Calculated properties

Q: What does r²SCAN give for Au3 Mg1 Y2 Zn4 (P-4m2)?
A: The 450 nm reflectance is 47 %, the 550 nm reflectance is 57 %, the 633 nm reflectance is 70 % and the 650 nm reflectance is 71 %.

Q: What does r²SCAN give for Au2 Ca2 Ga1 (C2/m)?
A: The 450 nm reflectance is 52 %, the 550 nm reflectance is 59 %, the 633 nm reflectance is 63 % and the 650 nm reflectance is 63 %.

Q: What does r²SCAN give for Hf3 Y1 (P6_3/mmc)?
A: The 450 nm reflectance is 55 %, the 550 nm reflectance is 55 %, the 633 nm reflectance is 55 % and the 650 nm reflectance is 54 %.

Q: What does r²SCAN give for P2 Sr1 Zr1 (R-3m)?
A: The 450 nm reflectance is 24 %, the 550 nm reflectance is 41 %, the 633 nm reflectance is 43 % and the 650 nm reflectance is 43 %.

Q: What does r2SCAN+rVV10 give for Se1 Si2 (Cmcm)?
A: The 450 nm reflectance is 32 %, the 550 nm reflectance is 31 %, the 633 nm reflectance is 30 % and the 650 nm reflectance is 30 %.

Q: What does r²SCAN give for La2CuSn3 (Fmmm)?
A: The 450 nm reflectance is 46 %, the 550 nm reflectance is 48 %, the 633 nm reflectance is 50 % and the 650 nm reflectance is 51 %.

Q: What does r²SCAN give for Au3 Ga4 Ge1 La2 (P-4m2)?
A: The 450 nm reflectance is 52 %, the 550 nm reflectance is 56 %, the 633 nm reflectance is 56 % and the 650 nm reflectance is 57 %.

Task: estimate the r²SCAN result for Sr4AgZn3 (Pmm2).
Answer: 450 nm reflectance 55 %, 550 nm reflectance 67 %, 633 nm reflectance 68 % and 650 nm reflectance 70 %